First-principles data

Calculations on ordered Al1.5Ga0.5O3 (R32) with MACE-MPA-0 (machine-learned potential) yield a total energy with respect to the R3-ordered phase of 7.849 meV atom⁻¹.